Al2InN3 (Cmc2_1)
functional: r²SCAN
elastic stiffness C11: 343 GPa
elastic stiffness C12: 127 GPa
elastic stiffness C13: 102 GPa
elastic stiffness C22: 335 GPa
elastic stiffness C23: 103 GPa
elastic stiffness C33: 334 GPa